Simulation summary

N2TiVZr6 (space group Cm, monoclinic)
functional: r2SCAN meta-GGA
remark: doubtful: the cell and its end members may not have kept one structure
mixing energy relative to Zr3TiN and Zr3VN in the C2/m structure: 7.167 meV/atom